1. ZB AlN containing 4.17% boron (cation basis), stress-free, one quasi-random Al46B2N48 cell: r2SCAN+rVV10 (remark: not checked against measurements) energy relative to the wurtzite phase 46.2 meV per formula unit
2. unsupported 2-cation-layer (010) slab cleaved from ferroelectric o-HfO2 (Pca21), polar axis c, with 2 H2O taken up on each face per 26 Å² cell: r2SCAN+rVV10 (remark: not checked against measurements) spacing between cation layers 1 and 2 (counted from the surface, mean of both faces) 2.304 Å
3. gaseous tris(tert-butoxy)(hydroxy)silane (Si(OH)(OtBu)3), O atom (bonded to H and Si), isolated molecule: r2SCAN ΔSCF on r2SCAN+rVV10 geometries core-level O 1s binding energy (from the vacuum level, calibrated to one measured line) 538.10 eV, core-level O 1s binding-energy shift (relative to O bonded to 2 H in gaseous H2O) -1.80 eV, initial-state part of the O 1s shift (relative to O bonded to 2 H in gaseous H2O) -0.40 eV, final-state (screening) part of the O 1s shift (relative to O bonded to 2 H in gaseous H2O) -1.40 eV
4. the reactant complex of the gas-phase protolysis TiBr4 + H2O2 → Ti(OOH)Br3 + HBr, singlet: PBE0-D3(BJ)//ωB97X-D3(BJ) (remark: not checked against measurements) enthalpy at 298 K relative to the separated reactants -31.1 kJ/mol